Q: What does HSE06 give for orthorhombic CaCd2PdPt [Cmcm]?
A: The calculated band gap E_g is 0.00 eV.

Task: estimate the PBEsol+DMFT result for cubic YScCuNi [F-43m] (on the lattice of YScIrNi).
Answer: calculated band gap E_g 0.00 eV

Q: What does HISS give for orthorhombic Ca2RhNiZn [Imm2] (at 6 GPa)?
A: The calculated band gap E_g is 0.00 eV.

Q: What does HSE06 give for rhombohedral Ga5N3As2 [R3m] (-1% biaxial strain in the (10-10) plane)?
A: The calculated band gap E_g is 0.00 eV.

Task: estimate the r²SCAN result for tetragonal FePd2Cu [P4/mmm] (-0.75% uniaxial strain along [001]).
Answer: calculated band gap E_g 0.00 eV

Task: estimate the PBE0 result for tetragonal Ga2SbBi [P-4m2] (remark: doubtful: the run may have ended in a false, metastable or unconverged electronic or spin state).
Answer: calculated band gap E_g 0.00 eV

Q: What does r²SCAN give for PtPd3Mn4 [I4/mmm]?
A: The calculated band gap E_g is 0.00 eV.

Q: What does HSE06 give for monoclinic Mg6SSe2Te3 [Pm]?
A: The calculated band gap E_g is 2.78 eV.

Task: estimate the HSE06 result for monoclinic AlScN2 [C2/m] (+1.5% biaxial strain in the (100) plane).
Answer: calculated band gap E_g 1.99 eV

Q: What does AM05 give for AsNO [P-4]?
A: The calculated band gap E_g is 1.92 eV.

Q: What does evGW@r²SCAN give for monoclinic InScGaY2N5 [Cm]?
A: The calculated band gap E_g is 2.50 eV.

Q: What does HSE06 give for tetragonal MgPt2In [I4/mmm] (-3% biaxial strain in the (001) plane)?
A: The calculated band gap E_g is 0.00 eV.

Q: What does LAK give for T2-MgAl2C2 [P-3m1]?
A: The calculated band gap E_g is 2.36 eV.

Task: estimate the HSE06 result for trigonal HfZrSe3Te [P3m1].
Answer: calculated band gap E_g 0.00 eV

Task: estimate the HSE06 result for monoclinic HgGa2S2Se2 [C2].
Answer: calculated band gap E_g 2.16 eV

Q: What does r²SCAN give for SrSb2SnO6 [R3] (at 4 GPa)?
A: The calculated band gap E_g is 3.06 eV.